DFT results

According to r²SCAN+rVV10, the band of the symmetric N-C stretch of CH3 bonded to N (one mode per cell) at the reacting site after the step O-H* + O-Hf(C5H5)(NMe2)2* → (O)2Hf(C5H5)(NMe2)* + HNMe2 (earlier: HfCp(NMe2)3 binds at O-H and loses NMe2 as HNMe2) on amorphous SiO2 slab bearing 4.1 OH per square nanometer of surface (in-plane cell area of 1.5 nm²) (remark: not checked against measurements; one small patch, and a learned potential made the glass; the product may have lower forms) has an infrared intensity I⊥ (per cell, field perpendicular to the surface plane) of 23 km/mol.

According to r²SCAN+rVV10, the band of the O-H stretch of hydrogen-bonded OH bonded to Ga (one mode per cell) at the reacting site after the step O-H* + O-AlMe2* → (O)2AlMe* + CH4 (earlier: AlMe3 monomer binds at O-H and loses Me as CH4) on amorphous InGaZnO4 slab bearing 6.9 OH per square nanometer of surface (in-plane cell area of 1.2 nm²) (remark: not checked against measurements; one small patch, and a learned potential made the glass; noisy force constants; the product may have lower forms) has an infrared intensity I⊥ (per cell, field perpendicular to the surface plane) of 0.3 km/mol.

According to DFT (PBEsol), the band of the Si-N stretch of NH2 bonded to Si (the higher in wavenumber of 2 such; 2 modes per cell) at the reacting site after the step N-H* + Hf(NMe2)4 → N-Hf(NMe2)3* + HNMe2 on NH2/NH-terminated β-Si3N4(0001) (6.0 NH2 nm⁻², 6.0 NH nm⁻²) (in-plane cell area of 1.5 nm²) (remark: not checked against measurements; the product may have lower forms; rough, from few k-points) has an IR intensity per cell summed over both in-plane directions of 240 km/mol.

At the r²SCAN+rVV10 level, the band of the symmetric C-H stretch of CH3 bonded to C (the lower in wavenumber of 2 such; one mode per cell) at the reacting site after the step ZnEt2 → ZnEt* + Et* on bare iridium (111) substrate (in-plane cell area of 1.0 nm²) (remark: not checked against measurements; noisy force constants; the product may have lower forms) shows an infrared intensity I⊥ (per cell, field perpendicular to the surface plane) of 0.0 km/mol.

According to rev-vdW-DF2, the band of the O-H stretch of OH bonded to two Al (the higher in wavenumber of 2 such; 3 modes per cell) at the reacting site before the step O-H* + SiPh(OMe)3 → O-SiPh(OMe)2* + MeOH on hydroxylated α-Al2O3(0001) surface with 15.3 bridging OH groups per nm² (in-plane cell area of 1.4 nm²) (remark: not checked against measurements) has an infrared intensity I⊥ (per cell, field perpendicular to the surface plane) of 30 km/mol.

At the DFT (PBEsol) level, the band of the symmetric Hf-O stretch of OH bonded to two Hf (mixed with the Hf-O stretch of OH bonded to Hf; one mode per cell) at the reacting site before the step O-H* + MoO2Cl2 → O-MoO2Cl* + HCl on amorphous HfO2 slab bearing 6.7 OH per square nanometer of surface (in-plane cell area of 1.2 nm²) (remark: not checked against measurements; one small patch, and a learned potential made the glass; less sure, as it couples to atoms that were held) shows an infrared intensity I⊥ (per cell, field perpendicular to the surface plane) of 19 km/mol.

At the r²SCAN+rVV10 level, the band of the C-H stretch of CH3 bonded to two Mo and Pt (the 2nd highest in wavenumber of 3 such; one mode per cell) at the reacting site after the step Pt(MeCp)Me3 → Pt(MeCp)Me2* + Me* on bare molybdenum (110) substrate (in-plane cell area of 1.1 nm²) (remark: not checked against measurements; other bonds also changed, which the equation doesn't show; the product may have lower forms) shows an infrared intensity I⊥ (per cell, field perpendicular to the surface plane) of 0.4 km/mol.

At the DFT (PBEsol) level, the band of the bend of CH bonded to two C and Rh (mixed with the C-C stretch of CH bonded to two C and Rh; the 4th highest in wavenumber of 6 such; one mode per cell) at the reacting site after the step RuCp2 → Ru(C5H5)* + C5H5* on bare rhodium (111) substrate (in-plane cell area of 1.0 nm²) (remark: not checked against measurements; the product may have lower forms) shows an infrared intensity I⊥ (per cell, field perpendicular to the surface plane) of 0.0 km/mol.

At the DFT (PBEsol) level, the band of the bend of CH bonded to two C and Ta (the lower in wavenumber of 2 such; one mode per cell) at the reacting site after the step RuCp2 → Ru(C5H5)* + C5H5* on bare tantalum (110) substrate (in-plane cell area of 1.2 nm²) (remark: not checked against measurements; the product may have lower forms) shows an infrared intensity I⊥ (per cell, field perpendicular to the surface plane) of 1.3 km/mol.

According to DFT (PBEsol), the band of the Si-O stretch of OH bonded to Si (one mode per cell) at the reacting site after the step O-H* + O-MoO2Cl* → (O)2MoO2* + HCl (earlier: MoO2Cl2 binds at O-H and loses Cl as HCl) on Si(100)-(2×1), with one OH and one H on each dimer, and every OH on the same side of the row (1.2 nm² cell) (remark: not checked against measurements; the product may have lower forms) has an infrared intensity I⊥ (per cell, field perpendicular to the surface plane) of 31 km/mol.

According to DFT (PBEsol), the band of the skeletal bend at Hf bonded to three N and O (mixed with the torsion of CH3 bonded to N; skeletal bend at N bonded to two C and Hf; one mode per cell) at the reacting site after the step O-H* + Hf(NMe2)4 → O-Hf(NMe2)3* + HNMe2 on Ge(100)-(2×1) with 0.5 ML OH and 0.5 ML H (one of each on every dimer, OH all on one side of the row) (in-plane cell area of 1.3 nm²) (remark: not checked against measurements; another conformer than in r2SCAN+rVV10; the product may have lower forms) has an infrared intensity I⊥ (per cell, field perpendicular to the surface plane) of 10 km/mol.

According to r²SCAN+rVV10, the band of the bend of OH bonded to Si (mixed with the Si-O stretch of OH bonded to Si; motion of the slab's own bonds; one mode per cell) on Si0.5Ge0.5(100), with OH on each dimer's Si and H on its Ge, on alternate sides of the row (1.2 nm² cell) (remark: not checked against measurements; one random arrangement of the alloy) has an infrared intensity I⊥ (per cell, field perpendicular to the surface plane) of 7.9 km/mol.

According to DFT (PBEsol), the band of the bend of OH bonded to two Zr (the lower in wavenumber of 2 such; one mode per cell) at the reacting site before the step O-HfCl3* + H2O → O-HfCl2(OH)* + HCl (earlier: HfCl4 binds at O-H and loses Cl as HCl) on hydroxylated m-ZrO2(-111) with 4.5 bridging OH/nm² (in-plane cell area of 1.3 nm²) (remark: not checked against measurements; rough, from few k-points) has an IR intensity per cell summed over both in-plane directions of 83 km/mol.

At the DFT (PBEsol) level, the band of the C-H stretch of CH bonded to two C and Ru (4 modes per cell) at the reacting site before the step C5H5* → C5H4* + H* (earlier: Cp is adsorbed alone) on bare Ru(0001) (1.0 nm² cell) (remark: not checked against measurements) shows an infrared intensity I⊥ (per cell, field perpendicular to the surface plane) of 0.0 km/mol.

At the r²SCAN+rVV10 level, the band of the bend of NH bonded to three Al (the 4th highest in wavenumber of 4 such; 2 modes per cell) at the reacting site before the step N-H* + N-Hf(NH2)3* → (N)2Hf(NH2)2* + NH3 (earlier: HfCl4 binds at N-H and loses Cl as HCl, then NH3 replaces the grafted group's Cl with NH2, releasing HCl (three times)) on AlN(10-10) passivated with one NH2 group on every outermost Al and one H atom on every outermost N (in-plane cell area of 0.9 nm²) (remark: not checked against measurements) shows an infrared intensity I⊥ (per cell, field perpendicular to the surface plane) of 20 km/mol.